Calculated properties

With MACE-MPA-0 (machine-learned potential), we obtain for Sn2Sr3BaS8 (C2, monoclinic) an isotropic shear modulus μ (Hill approximation) of 15.74 GPa, a Hill Young's modulus EH of 40.24 GPa, a frequency of the highest optical mode at Γ in the computed cell of 340.7 1/cm, a Sr2SnS4–Ba2SnS4 mixing energy (Ama2 endmembers as reference) of 0.417 meV per atom, a Hill-averaged Poisson ratio of 0.279 and a polycrystalline longitudinal sound velocity of 3.748 km/s.

With MACE-MPA-0 (machine-learned potential), we obtain for Al2CO (I-42d, tetragonal) an isotropic shear modulus μ (Hill approximation) of 84.27 GPa, a Hill Young's modulus EH of 214.0 GPa, an elastic stiffness c11 of 211.8 GPa, an elastic stiffness c12 of 125.5 GPa, an elastic stiffness c13 of 111.9 GPa and an elastic stiffness c33 of 280.1 GPa.

Calculations on Sn3S5Te (P31m, trigonal) with r2SCAN+D3(BJ) yield an isotropic shear modulus μ (Hill approximation) of 19.97 GPa, a Hill Young's modulus EH of 49.57 GPa and a Hill-averaged Poisson ratio of 0.241.

With PET-OMat-S (machine-learned potential), we obtain for GaMg2Si (Amm2, orthorhombic) an isotropic shear modulus μ (Hill approximation) of 26.69 GPa, a Hill Young's modulus EH of 69.03 GPa, a Hill-averaged Poisson ratio of 0.293, a polycrystalline longitudinal sound velocity of 5.411 km/s, a shear sound speed (polycrystalline) of 2.927 km/s and a θD from the mean sound velocity of 361.3 K.

With PBEsol, we obtain for FeInCl6 (P-1, triclinic) an isotropic shear modulus μ (Hill approximation) of 21.45 GPa, a Hill Young's modulus EH of 51.73 GPa, a frequency of the highest optical mode at Γ in the computed cell of 302.2 1/cm, a Hill-averaged Poisson ratio of 0.206, a polycrystalline longitudinal sound velocity of 4.041 km/s and a shear sound speed (polycrystalline) of 2.459 km/s.

With PBEsol, we obtain for scheelite-type TcKO4 an isotropic shear modulus μ (Hill approximation) of 11.78 GPa, a Hill Young's modulus EH of 30.07 GPa, an elastic stiffness c11 of 35.67 GPa, an elastic stiffness c12 of 16.24 GPa and an elastic stiffness c13 of 15.65 GPa.

With rVV10, we obtain for SnGeSb2Se5 (R3m, rhombohedral) an isotropic shear modulus μ (Hill approximation) of 12.99 GPa, a Hill Young's modulus EH of 34.71 GPa, an elastic stiffness c11 of 67.46 GPa, an elastic stiffness c12 of 30.74 GPa, an elastic stiffness c13 of 23.08 GPa and an elastic stiffness c33 of 41.86 GPa.

With r²SCAN, we obtain for AlB2N3 (Imm2, orthorhombic) an isotropic shear modulus μ (Hill approximation) of 228.7 GPa, a Hill Young's modulus EH of 549.9 GPa, a Hill-averaged Poisson ratio of 0.202, an empirically predicted hardness HV of 34.53 GPa and a polycrystalline longitudinal sound velocity of 13.32 km/s.